DFT results

DFT-HSE06 run on silver(III) oxide (Ag₂O₃) (Fdd2), Ag-site Al (Al_Ag), site fraction 1/12 finished: theoretical largest gap near EF = 1.413 eV, theoretical energy gap between occupied and unoccupied states = 1.413 eV
AM05 run on strontium indate (SrIn₂O₄) (Fd3̄m) finished: theoretical largest gap near EF = 1.939 eV, theoretical energy gap between occupied and unoccupied states = 1.939 eV; vs experiment: SrIn2O4 (tunnel structure, Pnma): band gap = 3.6 eV
DFT-HSE06 run on In4Ga3P6As (Imm2), Sn substituting for P (site 6 of 6), 1 in 12 finished: theoretical largest gap near EF = 0.507 eV, theoretical energy gap between occupied and unoccupied states = 0.000 eV
DFT-HSE06 run on ScZnCrO4 (Imma), neutral Zn-on-Sc antisite, 28-atom cell finished: theoretical largest gap near EF = 3.050 eV, theoretical energy gap between occupied and unoccupied states = 0.000 eV, net spin magnetization integrated over the cell = 1 μ_B, max. atomic spin moment ms = 2.569 μ_B